crystal & symmetry & theory & specific surface energy [J m⁻²] \\
\hline
AlPd2La2(11-1) slab & C2/c & r²SCAN & 1.1 \\